DFT results

SrSn2Te3 in Immm / BEEF-vdW / calculated band gap 0.79 eV
CeRuAsO in P4/nmm / HSEsol / calculated band gap 0.00 eV
tetragonal Y4Al2O in I4/mmm, (100) surface plane, film thickness 6.8 Å / LDA / density of states within about 0.2 eV of the Fermi level 1.022 states/eV per atom
cubic TaWCr2 in Fm-3m, (110) surface plane, film thickness 8.6 Å / HSE03+SOC / calculated band gap 0.00 eV
hexagonal Mo2CuAl3 in P6_3/mmc / r²SCAN / energy of formation -0.24 eV/atom
tetragonal ordered Ca4As2.5P0.5 in I-4, Ge substituting for As (site 1 of 2), 1 out of 10 / TM (remark: doubtful: it includes the strain energy of another functional's geometry) / substitution energy 1.50 eV
monoclinic Ca2In2Bi3 in C2/m, (100) surface plane, film thickness 8.1 Å / r²SCAN / mean distance to the nearest neighbour 3.086 Å / distance between the film's outermost nuclei 7.572 Å / shortest distance between two atoms 2.955 Å
3R-MoS2 in R3m / PBEsol+DMFT / largest lasting moment of a d shell in the paramagnet 0.031 μB / largest instantaneous moment of a d shell 1.726 μB
monoclinic ordered MoP0.75As1.25 in Cm, neutral As vacancy (site 5 of 5), 36-atom supercell / r²SCAN / mean outward shift of the defect site's first shell of neighbours -0.013 Å / largest shift of a host atom 0.184 Å
tetragonal YPd5Sn in P4/mmm, neutral Y-on-Sn antisite, 28-atom supercell / r²SCAN / density of states within about 0.4 eV of the Fermi level 0.249 states/eV per atom
cubic VRuIrGa in F-43m, (110) surface plane, film thickness 6.4 Å / r²SCAN / net moment 0.00 μB/atom
Rb2In2Se3S in Pm / PBEsol / energy of formation -0.84 eV/atom
GdIr2Si2 in I4/mmm, (100) surface, 4.0 Å film / HSE06 (remark: not the ground state) / net moment 1.50 μB/atom
tetragonal SrRu2Ge2 in I4/mmm, (101) surface plane, film thickness 11.9 Å / r²SCAN / mean distance to the nearest neighbour 2.548 Å / distance between the film's outermost nuclei 10.82 Å / shortest distance between two atoms 2.326 Å
trigonal ordered Hf1.5Zr1.5CN2 in P3m1, Ge substituting for C (next to 6 Zr), 1 out of 6 / PBEsol / substitution energy 3.52 eV
β-aluminum titanate in Cmcm, Sn substituting for Al, 1 out of 12 / HSE06 / calculated widest gap near the Fermi level 4.085 eV / calculated gap between filled and empty levels 0.164 eV / largest spin moment on one atom 0.778 μB
cubic Ti2FeIr in Fm-3m / r²SCAN / volume 14.3 Å³/atom
W2MoS4Te2, neutral S vacancy (site 4 of 4) in a sheet, 27-atom supercell / LDA (remark: doubtful) / ionization energy 4.69 eV
rhombohedral Mo2Co2Ni3Si8 in R3m / HSE06 / density of states within about 0.4 eV of the Fermi level 0.310 states/eV per atom
hexagonal barium ruthenate (BaRuO3) in P6_3mc, F substituting for O, 8.33% F doping / PBEsol / density of states within about 0.4 eV of the Fermi level 0.552 states/eV per atom
MgZrIrAl in F-43m / vdW-DF-cx (remark: doubtful: it includes the strain energy of another functional's geometry) / energy of formation -0.65 eV/atom
monoclinic Sb3Se4 in C2/m, sheet, thickness of 2 layers / rev-vdW-DF2 / density of states within about 0.2 eV of the Fermi level 0.363 states/eV per atom
rhombohedral InAlTe3 in R3m / rVV10 (remark: without LO-TO splitting) / top optical phonon 248 cm-1
tetragonal Mn5Fe2Ni3 in P4/mmm / PBEsol / bulk modulus 190 GPa
In2HfSiO7 in Cm, (010) surface, 4.4 Å film / mBEEF / ionization energy 6.61 eV
monoclinic Sb2CrS6 in C2/m, sheet, thickness of 2 layers / HSE06 / net moment 0.26 μB/atom
monoclinic K5AuCl4 in C2/m, (010) surface plane, film thickness 6.7 Å / r2SCAN+rVV10 / surface energy 0.35 J/m2
Ag2CdSiSe2Te2 in C2 / r²SCAN / lattice constant a 13.65 Å / lattice constant b 6.086 Å / lattice constant c 6.044 Å
triclinic ordered TaMoSe2.5Te1.5 in P1 / rev-vdW-DF2 / density of states within about 0.4 eV of the Fermi level 0.433 states/eV per atom
cubic HfU3N4 in Pm-3m / LDA (VWN) (remark: doubtful: it includes the strain energy of another functional's geometry) / energy of mixing from UN and HfN in the Fm-3m structure -5.270 meV/atom
monoclinic RuFeTe4 in P2/m, neutral Fe vacancy, 24-site supercell, all Δμ = 0 relative to the elemental phases / r2SCAN+rVV10 / defect formation energy 1.35 eV
trigonal LiCaGaF6 in P312, (11-20) surface plane, film thickness 10.2 Å / HSE06 / calculated smallest direct gap 7.571 eV